First-principles data

According to PBEsol ΔSCF on r2SCAN+rVV10 geometries, a surface Hf atom (bonded to 6 O, and to O of the adsorbate; 1.8 Å below the adsorbate-free surface's top heavy atom) beside intact adsorbed tBuCOOH on hydroxylated m-HfO2(-111) with terminal and bridging OH coverages of 2.3 and 2.3 nm⁻² (adsorption density 0.76 nm⁻²) (remark: its lab check passed, but had no case like this; at best metastable, as a reacted form is lower; less sure for a transition metal in a compound) has a ΔBE(Hf 4f7/2) vs. the substrate peak of 0.19 eV.
According to PBEsol ΔSCF on r2SCAN+rVV10 geometries, a Hf atom (in Cl3Hf; bonded to 3 Cl, and to 3 O of the surface) of the adsorbed product of the step O-H* + HfCl4 → O-HfCl3* + HCl on α-quartz SiO2(10-10) with 7.6 vicinal silanols per nm² (adsorption density 0.76 nm⁻²) (remark: not checked against measurements; the product may have lower forms; less sure for a transition metal in a compound) has a XPS chemical shift of Hf 4f7/2 vs. Hf bonded to 4 Cl in HfCl4(g) of -1.11 eV.